DFT results

crystal & symmetry & case & theory & result \\
\hline
trigonal scandium aluminum fluoride ScAl2F9 & P-3m1 & - & GW (G0W0 from HSE06) & calculated band gap 12.63 eV \\
orthorhombic hafnium titanium carbide HfTi3C4 & Cmmm & - & HSE06 hybrid DFT & volume 10.6 Å³/atom \\
RbNaMgO2 & C2/c & at 5 GPa & HSE12 & calculated band gap 5.17 eV \\
Heusler Co2FeSn & Fm-3m & - & HSE06 hybrid DFT & calculated band gap 0.00 eV \\
trigonal rubidium aluminum fluoride Rb2AlF6 & P-3m1 & - & HSE06 hybrid DFT & calculated band gap 0.00 eV \\
WTaC2 & P-3m1 & on the lattice of TiTaC2 & HSE06 hybrid DFT & density of states within about 0.4 eV of the Fermi level 0.346 states/eV per atom \\
rhombohedral Mg2SeTe & R-3m & at 4 GPa & B3PW91 & calculated band gap 1.66 eV \\
tetragonal strontium zirconate & - & - & HSE06 hybrid DFT & calculated band gap 5.24 eV \\